Computed values

PET-OMat-S+D3(BJ) (machine-learned potential) run on Cu3TeS3F [R3m], Se substituting for Te, 1 in 4 finished: substitution energy = 0.29 eV
r2SCAN run on Ca3ScCoO6 [R-3c], Ir at the Co position, 1 in every 4 substituted finished: substitution energy = 1.89 eV
PBEsol run on Y3Ag4InS8 [C2/m], Cu substituting for Ag (site 1 of 3), 1 in 8 (remark: doubtful) finished: substitution energy = 0.08 eV
r2SCAN+D4+SOC run on BeP2 [C2/c], Li substituting for P (site 4 of 5), 1 in 32 finished: substitution energy = 1.97 eV